- ordered Mg1.5Zn0.5Rh [Cmmm]: r²SCAN (remark: elastically unstable) elastic constant (C11) 175 GPa, elastic constant (C12) 32.9 GPa, elastic constant (C13) 92.7 GPa, elastic constant (C22) 163 GPa, elastic constant (C23) 102 GPa, elastic constant (C33) 125 GPa
- BaAuF4 [I4/mcm]: r²SCAN elastic constant (C11) 67.5 GPa, elastic constant (C12) 51.0 GPa, elastic constant (C13) 48.6 GPa, elastic constant (C33) 80.0 GPa, elastic constant (C44) 16.7 GPa, elastic constant (C66) 21.1 GPa
- Sc2NiPtSb2 [Pm]: r²SCAN elastic constant (C44) 64.1 GPa, elastic constant (C55) 63.9 GPa, elastic constant (C66) 65.1 GPa, elastic constant (C15) -3.8 GPa, elastic constant (C25) 5.3 GPa, elastic constant (C35) 0.7 GPa
- Nb2NiIr5 [Amm2]: r²SCAN elastic constant (C44) 168 GPa, elastic constant (C55) 135 GPa, elastic constant (C66) 145 GPa
- La2Ni4ZnSi3 [P-4m2]: r²SCAN elastic constant (C11) 213 GPa, elastic constant (C12) 53.7 GPa, elastic constant (C13) 106 GPa, elastic constant (C33) 169 GPa, elastic constant (C44) 61.9 GPa, elastic constant (C66) 20.7 GPa
- C12H17KO [P21]: r2SCAN+rVV10 (remark: elastically unstable) elastic constant (C11) 11.8 GPa, elastic constant (C12) 8.4 GPa, elastic constant (C13) 4.6 GPa, elastic constant (C22) 16.7 GPa, elastic constant (C23) 1.6 GPa, elastic constant (C33) 19.3 GPa
- Sc2Pd4GaSn [R-3m]: r²SCAN elastic constant (C11) 201 GPa, elastic constant (C12) 115 GPa, elastic constant (C13) 97.0 GPa, elastic constant (C33) 224 GPa, elastic constant (C44) 22.1 GPa, elastic constant (C14) -15.2 GPa
- Ba2Cd [I4/mmm]: r2SCAN+rVV10 elastic constant (C11) 30.7 GPa, elastic constant (C12) 10.0 GPa, elastic constant (C13) 9.3 GPa, elastic constant (C33) 22.2 GPa, elastic constant (C44) 7.7 GPa, elastic constant (C66) 12.8 GPa
- Pt2Cu3Zn3 [Pmmm]: r²SCAN elastic constant (C44) 78.3 GPa, elastic constant (C55) 79.3 GPa, elastic constant (C66) 81.6 GPa
- Ba2CoF6 [P-1]: r2SCAN+U elastic constant (C11) 104 GPa, elastic constant (C12) 54.9 GPa, elastic constant (C13) 55.2 GPa, elastic constant (C22) 104 GPa, elastic constant (C23) 55.2 GPa, elastic constant (C33) 93.1 GPa
- α-MnGa2S4: r²SCAN elastic constant (C11) 62.8 GPa, elastic constant (C12) 26.6 GPa, elastic constant (C13) 19.0 GPa, elastic constant (C22) 101 GPa, elastic constant (C23) 34.2 GPa, elastic constant (C33) 113 GPa
- Ti2CoIn [C2/m]: r²SCAN elastic constant (C46) -15.8 GPa
- La2RhZn16 [R3m]: r²SCAN elastic constant (C11) 156 GPa, elastic constant (C12) 63.4 GPa, elastic constant (C13) 55.8 GPa, elastic constant (C33) 150 GPa, elastic constant (C44) 42.0 GPa, elastic constant (C14) -2.3 GPa
- Hf3Mn2Pd [P4/mmm]: r²SCAN elastic constant (C11) 322 GPa, elastic constant (C12) 94.8 GPa, elastic constant (C13) 101 GPa, elastic constant (C33) 298 GPa, elastic constant (C44) 57.8 GPa, elastic constant (C66) 70.8 GPa
- Ca3Y5 [P4/mmm]: r²SCAN elastic constant (C11) 66.6 GPa, elastic constant (C12) -4.4 GPa, elastic constant (C13) 21.6 GPa, elastic constant (C33) 46.0 GPa, elastic constant (C44) 25.6 GPa, elastic constant (C66) 12.9 GPa
- BaHf(BO3)2 [R-3]: r²SCAN elastic constant (C15) -12.7 GPa